| Compound | Space group | System | Functional | Calculated band gap [eV] |
|---|---|---|---|---|
| tetragonal Cd1 Ga1 In1 Se4 | I-4, tetragonal | - | HSE03 | 1.8 |
| Zr2NbN3 | P-3m1 | - | optB88-vdW | 0.0 |
| monoclinic Ge2 Sb4 Se1 Te7 | Cm, monoclinic | two-dimensional structure, 2 monolayers | rev-vdW-DF2 | 0.0 |
| BaZnAsF | P4/nmm | (100) surface, 6.3 Å film | HSE06@PBE | 1.3 |